First-principles data

| formula | symmetry | case | method | computed E$_{g}$ [eV] | expt. |
|---|---|---|---|---|---|
| CsMgSbBr6 | P312 | at 6 GPa | r2SCAN | 2.68 | - |
| Sc$_{2}$Y$_{3}$AlN$_{6}$ | #65 | - | DD-PBE0 | 0.91 | - |
| ordered Sr$_{0.25}$Ca$_{0.75}$O | #221 | - | r2SCAN+D3(BJ)-ATM | 3.89 | - |
| Sc2TeSe | P-6m2 | - | HSE06 | 0.00 | - |
| L1₂-ordered Pt$_{3}$Ag | - | +1% [110] uniaxial strain | HSE06 | 0.00 | - |
| In3Al2P2Bi3 | R3m | on the lattice of In3Al2P2Sb3 | HISS | 0.00 | - |
| In2Bi2S5 | P-3m1 | - | HSE06+D3(BJ) | 0.00 | - |
| ZrSi$_{3}$Ge$_{4}$ | #160 | - | rSCAN | 0.29 | - |
| BeZnSe$_{2}$ | #26 | - | PBEsol | 2.33 | - |
| NaAgCdSnS4 | I-4 | on the lattice of NaAgZnSnS4 | r2SCAN | 1.50 | - |
| chalcopyrite CdGeP2 | I-42d | -1.5% uniaxial strain along [001] | DD-RSH-CAM | 1.65 | CdGeP2 (chalcopyrite, I-42d): band gap = 1.72 eV (300 K, direct, undoped) |
| TiCu$_{2}$Sb | #123 | - | r2SCAN+SOC | 0.00 | - |